First-principles data

Ta2O5 (Cmmm), (010) surface, 13.0 Å film | PET-MAD-S 1.6 (machine-learned potential) | surface energy: 0.77 J/m²
C3Hf2Ta (Immm), neutral missing C atom (site 2 of 2), 30-atom simulation cell, with respect to the elemental phases | DFT-PBEsol | energy of formation: 1.16 eV